SnF<sub>4</sub>(001) facet, reaction SnI3* + F* + HI(g) → SnI4* + HF(g) at a top Sn atom (originally bonded to 6 F), surface area of 1.65 nm² per cell / ωB97M-V//r2SCAN+rVV10 (remark: not checked against measurements; a state may be metastable) / reaction energy of the ligand's uptake: -0.05 eV
amorphous Si<sub>52</sub>N<sub>56</sub>H<sub>16</sub> (a model of Si-rich SiN:H at 13 at.% H concentration), reaction Si-H + NH3 → Si-NH2 + H2 of one molecule with one Si-H bond, one 1.49 Å bond chosen for a low-energy saddle point, first coordination shell 2 H + 2 N around the attacked Si and 1 Si around the leaving H / PBE0-D3(BJ) on r2SCAN+rVV10 geometries (remark: not checked against measurements; the glass is a bond-switching model) / pre-reactive complex energy relative to the separated reactants (free molecule and empty glass): -0.31 eV
gaseous WF5(NEt2), name: (diethylamido)pentafluorotungsten / G0W0@ωB97X-D3(BJ)//ωB97X-D3(BJ) (remark: not checked against measurements) / ionisation energy of occupied level 19, counted from the highest, degenerate levels grouped: 17.6 eV / ionisation energy of occupied level 20, counted from the highest, degenerate levels grouped: 17.9 eV / ionisation energy of occupied level 21, counted from the highest, degenerate levels grouped: 18.1 eV / ionisation energy of occupied level 22, counted from the highest, degenerate levels grouped: 20.1 eV / ionisation energy of occupied level 23, counted from the highest, degenerate levels grouped: 21.8 eV / ionisation energy of occupied level 24, counted from the highest, degenerate levels grouped: 23.8 eV
clean (111) surface of copper, O atom (in C10H14CuO4; bonded to C and Cu; one of 2 alike) of the adsorbed product of the step Cu(acac)2 → Cu(acac)* + acac*, adsorption density 1.14 nm⁻² / r2SCAN ΔSCF on r2SCAN+rVV10 geometries (remark: its lab check passed, but had no case like this; the product may have lower forms) / O 1s BE (vs. E<sub>F</sub>, one-point calibration to experiment): 530.96 eV
polar Pca2₁ phase of HfO<sub>2</sub> with 3.12 cat.% Be and compensating vacancies on 1.56% of O sites, ε<sub>biax</sub> = -2%, (111) film, one Hf<sub>31</sub>BeO<sub>63</sub> SQS, monodomain, axes: 1 long, 3 along P (P = 0 in fluorite) / DFT (r2SCAN) (remark: not checked against measurements) / elastic constant C<sub>11</sub>: 410 GPa / elastic constant C<sub>22</sub>: 408 GPa / elastic constant C<sub>33</sub>: 385 GPa / elastic constant C<sub>23</sub>: 137 GPa / elastic constant C<sub>13</sub>: 131 GPa / elastic constant C<sub>12</sub>: 171 GPa
gas-phase protolysis MoCp2Cl2 + N2H4 → Mo(NH2NH)Cp2Cl + HCl / transition-state theory with Eckart tunneling on r2SCAN-D4//ωB97X-D3(BJ) (remark: the same calculation in ωB97M-V missed its lab check on rates) / log₁₀[k<sub>∞</sub>(100 °C)/(cm³ molec⁻¹ s⁻¹)]: -28.2 / log₁₀[k<sub>∞</sub>(200 °C)/(cm³ molec⁻¹ s⁻¹)]: -25.4 / log₁₀[k<sub>∞</sub>(300 °C)/(cm³ molec⁻¹ s⁻¹)]: -23.6 / log₁₀[k<sub>∞</sub>(400 °C)/(cm³ molec⁻¹ s⁻¹)]: -22.3
ordered GeSe<sub>0.25</sub>S<sub>0.75</sub> (space group P-1, #2), point defect Si<sub>Ge</sub>, alloy with ordered site occupancy, 2i crystallographic site with 3 adjacent sulfur atoms, 2.44 Å away on average / hybrid DFT (HSE06) / minimum stable charge state: 0.00 e
amorphous oxide of In and Zn in the atomic ratio 1:2, O atom (bonded to 1 In and 3 Zn at 1.96 to 2.20 Å), defect-free quenched configuration #6 / r2SCAN with semicore states (remark: such values missed their lab check; a learned potential made the glass) / ¹⁷O NMR quadrupolar coupling parameter C_Q: -2.19 MHz
water molecule added to amorphous indium–gallium oxide (In:Ga = 1:5), either intact or as two hydroxyl groups / HSE06 (relaxed in HSE06) (remark: a learned potential made the glass; not checked against measurements, and a related check on crystals missed) / site-to-site scatter (1σ) next to voids of the energy to dissociate the molecule into two OH groups: 0.26 eV
amorphous In-Ga-Zn oxide (In:Ga:Zn = 3:1:2), In atom (neighbours O at 2.05, 2.06, 2.13, 2.17 and 2.20 Å; nearest metal In at 3.38 Å; 5.12 Å from the defect) at an O vacancy with one H 2.7 Å away (charge 0; as H on metal; the missing O was bonded to 1 In, 1 Ga and 2 Zn; the metals nearest to the vacant site are Ga at 1.7 Å, In at 2.0 Å, Zn at 2.8 Å, Zn at 3.0 Å and Zn at 3.0 Å) / DFT (r2SCAN) (remark: a learned potential made the glass; it may ionize in a larger cell; this form is never the stable one in HSE06) / s-like net spin within the atom's PAW radius: 0.004 electrons / p-projected spin density integrated over the atomic PAW sphere: 0.002 electrons / d spin density integrated over the atom's PAW sphere: 0.001 electrons
gaseous OsCp, name: (cyclopentadienyl)osmium / binary-encounter-Bethe (BEB) theory on G0W0 levels//ωB97X-D3(BJ) (remark: not checked against measurements; a structure keeps a stray imaginary mode) / electron-impact total ionization cross section (TICS) at 50 eV: 19.7 Å² / electron-impact total ionization cross section (TICS) at 70 eV: 20.1 Å² / electron-impact total ionization cross section (TICS) at 100 eV: 19.1 Å² / electron-impact total ionization cross section (TICS) at 200 eV: 14.9 Å² / electron-impact total ionization cross section (TICS) at 500 eV: 8.62 Å² / electron-impact total ionization cross section (TICS) at 1000 eV: 5.20 Å²
aqueous-phase scission of the gallium–oxygen bond in Ga(OH)<sub>2</sub>(H<sub>2</sub>O)-OGa(OH)<sub>2</sub>(H<sub>2</sub>O) (a molecular model for Ga<sub>2</sub>O<sub>3</sub>) by the F⁻ ion, 3 additional explicit waters, etchant concentration 1 mol/L, via initial coordination of the entering group to the metal / r2SCAN-D4/SMD//B3LYP-D4 (remark: this method missed its lab check; the metal has fewer neighbors than in many solids, so may react far more easily than its film; the metal may hold too few waters; ωB97M-V's barriers on metals are below measured ones; forms with a further bridge, which can be much lower, were left out) / Gibbs free energy of activation ΔG‡ at 25 °C for the greatest climb from the reactants or any previously reached minimum: 22.1 kJ/mol / log10 of the Eyring rate constant per bond (s⁻¹) at 25 °C and 1 M etchant: 8.9
the reaction WOF4* → WOF3* + F* on Si-terminated tetragonal WSi2(112) precovered with 12.1 O per nm², 1.24 nm² cell / optB88-vdW//rev-vdW-DF2 (remark: the same calculation in rev-vdW-DF2 missed its lab check on clean surfaces' barriers; the surface itself rearranges; the layer rearranges into a higher form than its reference, and a lower one may exist; the barrier may be too high, as the path starts above the reactants' lowest state; may include a further rebuilding of the surface; DFT didn't follow the whole path; an earlier saddle may be higher) / transition-state energy relative to the separately adsorbed products: 1.74 eV
diamond cubic silicon (space group Fd-3m, #227), (H<sub>i</sub> + S<sub>Si</sub>) complex, charge 0, spin 1/2, about C3v symmetry, nucleus: S with 3 Si at 2.33 to 2.34 Å, part of the defect, 2.33 Å from the atom with the most spin / DD-PBE0 on HSE06 geometries (remark: the cell is far too small for this state) / ³³S quadrupolar coupling constant C<sub>Q</sub>: 23.5 MHz / local spin population from Voronoi analysis: 0.043 electrons
clean TiN(100), Al atom (in CH3AlCl; bonded to C and Cl, and to N and Ti of the surface) of the adsorbed product of the step AlMe2Cl → AlMeCl* + Me*, adsorption density 0.86 nm⁻² / PBEsol ΔSCF on r2SCAN+rVV10 geometries (remark: its lab check passed, but had no case like this; the program warned about the relaxation's electronic state; its calibration, in a metal, may not carry over; the product may have lower forms) / Al 2p3/2 BE (vs. E<sub>F</sub>, one-point calibration to experiment): 72.95 eV
F/NH-terminated β-Si<sub>3</sub>N<sub>4</sub>(0001) (6.0 F/nm², 6.0 NH/nm²), etch step (*N)SiF3 + Cl(g) → *N• + SiClF3(g) (Cl• breaking the last Si-N back bond, from the Si side; once the site has reacted with 2 HF), surface area of 1.50 nm² per cell / r2SCAN+rVV10 (remark: not checked against measurements) / energy change on desorption of the gaseous product: 0.40 eV
3C-SiC (space group F-43m), Se migration by the vacancy mechanism, path: the lowest for long-range travel, on Si's site, paired with a vacancy of Si, charge +1 / DD-r2SCAN (remark: not checked against measurements) / migration barrier: 6.36 eV / migration volume (positive if pressure raises the barrier): 10.8 Å^3 / lowest slope of migration energy vs. tensile biaxial strain in the (001) plane among hop orientations: -308 meV/% / highest slope of migration energy vs. tensile biaxial strain in the (001) plane among hop orientations: -79 meV/% / min. dE_m/dε over orientations (uniaxial stress ∥ [110], tensile ε > 0): -167 meV/% / largest (most positive) strain coefficient of the migration energy among orientations, under uniaxial tension along [110]: 25 meV/%
Zn diffusion along the coincidence interface of Ru(0001) with O-terminated α-quartz SiO2(0001), domain-matched at 13:4 surface unit cells, 13.9° twist, SiO<sub>2</sub> carrying strains of -0.9% and -0.9% / RPBE (remark: the same calculation in r2SCAN missed its lab check; an idealized interface; metastable, as the host can rebuild around the defect) / activation energy Q for diffusion parallel to [2-1-10], incl. any defect formation: 1.26 eV / activation energy Q for diffusion parallel to [01-10], incl. any defect formation: 1.26 eV / change in diffusion activation energy from bulk to boundary (direction of lowest activation energy): -3.14 eV / activation energy in the easiest direction minus the bulk value, plus the segregation energy: -4.27 eV
aqueous half-reaction [GeCl(OH)3] + 2 H⁺ + 2 e⁻ ⇌ [GeCl(OH)(H2O)] + H2O / PBE0-D3(BJ)/SMD//B3LYP-D4 with 12 explicit outer waters (remark: the method's mean absolute error on like measurements is 0.19 V) / standard reduction potential E° versus the standard hydrogen electrode: -0.18 V
SiO2 on the polar faces of GaN, O atom (bonded to 1 Si at 1.59 Å and 1 Ga at 1.79 Å with an angle of 121°; 3.0 Å from the defect's centre; 1.3 Å into the amorphous SiO2 from the interface at the N face (000-1) of GaN) at an N dangling bond (backed by three Ga) with O in place of the N (charge 0; 1.0 Å into the GaN from the interface at the N face (000-1) of GaN) in a stack / HSE06 ΔSCF (remark: atoms' shifts narrowly missed their lab check; one small model of the interface) / defect-induced shift in the O 1s binding energy of the same atom: -0.12 eV
wurtzite GaN (0001) film sandwiched between short-circuited NiO<sub>2</sub>-terminated LaNiO<sub>3</sub>(001) electrodes, 8 cation planes, cubic perovskite LaNiO<sub>3</sub> electrodes pseudomorphically strained to the film, single domain / r2SCAN+rVV10 (remark: the same calculation in HSE06 missed its lab check; an electrode reconstructed; an interface reacted; sensitive to spin; in GaN, electron barriers came out too high and hole barriers too low) / Φ<sub>n</sub> (P pointing away from the interface): 1.14 eV / n-type Schottky barrier with polarisation pointing towards the interface: 1.07 eV / Φ<sub>p</sub> (P pointing away from the interface): 1.19 eV / hole injection barrier at the electrode to which the polarization points: 1.26 eV
rutile titanium dioxide (space group P4<sub>2</sub>/mnm, #136), point defect Ta<sub>Ti</sub>, charge 0, spin 1/2, about C2v symmetry, nucleus: O with 3 Ti at 1.86 to 2.03 Å, 2.03 Å from the atom with the most spin, mean of 2 alike, the lower in isotropic coupling's size of 2 such / hybrid DFT (HSE06) (remark: the defect's images may have set the spin's place; the sign means little, as η is near 1) / ¹⁷O quadrupole coupling constant: 1.26 MHz / EFG asymmetry parameter η: 0.96
the reaction Cu(hfac)(vtms)* → Cu(vtms)* + hfac* on Al-terminated θ-CuAl2(001) precovered with 1.6 hfac per nm², 1.83 nm² cell, hfac: hexafluoroacetylacetonate, vtms: vinyltrimethylsilane, SiC5H12 / harmonic transition-state theory on r2SCAN+rVV10//rev-vdW-DF2 (remark: the same calculation in rev-vdW-DF2 missed its lab check on clean surfaces' barriers; the surface itself rearranges; the layer rearranges into a higher form than its reference, and a lower one may exist; may be too fast, as any rise to the separated fragments isn't counted) / log10(k<sub>1</sub>/s⁻¹), forward step, T = 200 °C: 1.4 / log10(k<sub>1</sub>/s⁻¹), forward step, T = 300 °C: 3.5 / log10(k<sub>1</sub>/s⁻¹), forward step, T = 400 °C: 4.9
amorphous Ga2O3, O atom (bonded to 3 Ga at 1.88 to 1.92 Å), defect-free, quenched sample 7 / r2SCAN with semicore states (remark: such values missed their lab check; a learned potential made the glass) / ¹⁷O NMR quadrupolar coupling parameter C_Q: 6.42 MHz
diamond (carbon), (N<sub>C</sub> + B<sub>C</sub>) complex, -1 charge state, S = 1/2, symmetry close to Cs / PBEsol on HSE06 geometries / total net spin on boron atoms: 0.00 electrons / total net spin on carbon atoms: 0.80 electrons / total net spin on nitrogen atoms: 0.20 electrons
gas-phase dissociative electron attachment e⁻ + Cr(CO)4(CNMe) → Cr(CO)4⁻ + CNMe, CNMe: methyl isocyanide / B2GP-PLYP-D3(BJ)//ωB97X-D3(BJ) (remark: not checked against measurements; spin-contaminated) / thermodynamic threshold (T = 0 K): 0.38 eV
SiGe (space group F-43m) doped with 3.7×10²⁰ cm⁻³ V occupying 1.56% of the Si sublattice, ordered alloy supercell, periodic charge-neutral doping, pristine r2SCAN lattice constants, SOC not included / LAK on r2SCAN geometries (remark: the same calculation in HSE06 missed its lab check) / theoretical ΔE<sub>g</sub> on doping (host-like band edges): 0.035 eV
the reaction SiH2I2* → SiHI2* + H* on Si-terminated IrSi(011) (axes b < a < c) precovered with 7.6 Si per nm², 1.57 nm² cell / r2SCAN+rVV10//rev-vdW-DF2 (remark: the same calculation in rev-vdW-DF2 missed its lab check on clean surfaces' barriers) / activation energy from the adsorbed reactant: 0.17 eV / transition-state energy relative to the separately adsorbed products: 2.82 eV / TS energy vs. gas-phase reactant: -0.46 eV
H transfer from adsorbed CH<sub>3</sub>CH to the Si/Ti-terminated C54-TiSi<sub>2</sub>(131) surface (unit cell with a < b < c) to give CH<sub>2</sub>CH* and H* / rev-vdW-DF2 (remark: not checked against measurements) / reaction energy at infinite separation of the adsorbed species: 0.23 eV
CH4 adsorbed on Sc/Si-terminated ScSi(010) (axes c < a < b) / r2SCAN+rVV10//rev-vdW-DF2 (remark: the same calculation in rev-vdW-DF2 missed its lab check) / adsorbate binding energy (negative = attractive): -0.29 eV
NiAl (nickel monoaluminide) (space group Pm-3m, #221), vacancy-mediated migration of Cd, Ni-site substitutional–vacancy pair, vacancy also on the Ni site / optB86b-vdW on r2SCAN geometries (remark: not checked against measurements; an upper bound; activation energies built on it missed their lab check) / migration barrier in all three dimensions: 2.49 eV / energy of the highest solute–vacancy exchange transition state above the lowest-energy solute–vacancy pair: 1.18 eV
cristobalite-like germanium diselenide (space group I-42d, #122), point defect Sr<sub>Ge</sub> / r2SCAN+rVV10 / d<sub>min</sub>(Sr–Se), q = +2: 2.91 Å / off-centre displacement of the Sr atom at charge +2: 2.10 Å / d<sub>min</sub>(Sr–Se), q = +1: 2.87 Å / off-centre displacement of the Sr atom at charge +1: 2.65 Å / d<sub>min</sub>(Sr–Se), q = 0: 2.85 Å / off-centre displacement of the Sr atom at charge 0: 2.56 Å